First-principles data

When a (11-20)-oriented surface of Pb₄SnSe₅ in No. 166 (8.7 Å thick layer) is calculated with DFT (PBE), the ionization potential is 4.60 eV.

We ran r2SCAN meta-GGA on a (001)-oriented surface of B1 hafnium(III) nitride (11.2 Å thick layer) and found that its mean distance to the closest neighbouring atom is 2.212 Å, its extent of the slab's atomic coordinates along the surface normal is 9.176 Å and its minimum nearest-neighbour distance is 2.147 Å.